HSE06 on r2SCAN geometries predicts that an In atom (bonded to 5 O at 2.02 to 2.30 Å) in In-Ga-O in the amorphous phase (In:Ga at. ratio 1:1) (quenched, defect-free, sample ID 3) (remark: such values missed their lab check, which had only other elements; a learned potential made the glass; the sign means little, as η is near 1) has a ¹¹⁵In NQCC (C_Q) of -196 MHz. LDA on r2SCAN+rVV10 geometries gives the 180° domain wall on the (21-30) plane in wurtzite Al0.667Ga0.333N (an IDB* broken by a kink at every 2.5 cells, which steps forward by shifting these kinks along, for one random draw of 216 sites with no configurational averaging) (remark: not checked against measurements) a domain wall energy of 344 mJ/m². B2GP-PLYP-D3(BJ)//ωB97X-D3(BJ) predicts that the dissociative attachment process e + SiHFCl → H + SiFCl⁻ in the gas phase (remark: not checked against measurements) has an Eth (thermochemical, 0 K) of 1.13 eV. rev-vdW-DF2//r2SCAN+rVV10 gives RuO4 adsorbed on an amorphous Si3N4 surface carrying 4.3 NH2 and 4.3 NH groups per nm² (non-dissociative adsorption, θ = 0.86 nm⁻²) (remark: not checked against measurements; one small patch, and a learned potential made the glass; the surface is metastable, as it has a lower form; a bond of the surface opens) an E_slab+ads − E_slab − E_ads,free of -0.76 eV. r2SCAN-D4//ωB97X-D3(BJ) gives gaseous MoCp2(OMe)2⁻ (quartet, rearranged, anion of: bis(cyclopentadienyl)dimethoxomolybdenum) (remark: a ground state's spin is unsure) an electronic energy of the doublet relative to the quartet of 0.10 eV. optB88-vdW//rev-vdW-DF2 predicts that Mn5Si3-type Zr5Si3 [P63/mcm] has a formation energy per atom of -0.8 eV per atom. In the lab, Zr5Si3 (P63/mcm) shows a formation enthalpy of -613 kJ/mol. DFT (r2SCAN) gives a random zinc-blende CdTe0.5Se0.5 alloy a cell length a of 6.343 angstrom, a mean Cd-Se bond length of 2.676 angstrom and a mean Cd-Te bond length of 2.823 angstrom. ωB97M-V//r2SCAN+rVV10 gives the reaction AlCl3(g) → AlCl2* + Cl* (dissociative adsorption) at two neighbouring atoms of a step's edge (bare C and bare C) on otherwise H-covered 4H-SiC(0001) with bilayer steps (2.62 nm² cell) (remark: not checked against measurements) an E(product) − E(separated reactants) of -2.18 eV.